Calculated properties

PET-MAD-S 1.6+D3(BJ) (machine-learned potential) predicts that orthorhombic AgC2N3 (space group Cmcm) has a lowest optical phonon at the zone centre (negative if imaginary) of 21.72 cm⁻¹.
HSE06 gives SrPtIn (space group Pnma) a calculated band gap of 0.00 eV.
r2SCAN predicts that delafossite AgLuO2 (space group R-3m) has a volume of 15.7 Å³ per atom.
EAM (force field) predicts that tetragonal Cu4Pt5Mo (space group P4/mmm) ((001)-plane biaxial strain: -2%) has an energy relative to the unstrained cell of 4.519 meV/atom and a mean in-plane stress, positive in tension of -2.828 GPa.
MACE-MPA-0 (machine-learned potential) gives orthorhombic MgCaSr2Cl8 (space group Cmmm) (+2% biaxial strain in (100), no Poisson relaxation) an energy relative to the unstrained cell of 5.077 meV/atom and a mean in-plane stress, positive in tension of 1.283 GPa.
PBEsol predicts that orthorhombic CuFe3 (space group Pmm2) (remark: doubtful) has an energy relative to the P63/mmc order of 23.93 meV/atom.
SevenNet-l3i5 (machine-learned potential) predicts that cubic GaCoRhHf (space group F-43m) has a lowest optical phonon at the zone centre (negative if imaginary) of 62.08 cm⁻¹.
PET-OMat-S (machine-learned potential) gives CaFeAgSi2 (space group I-4m2) (remark: not the ground state) a formation energy of -0.26 eV per atom.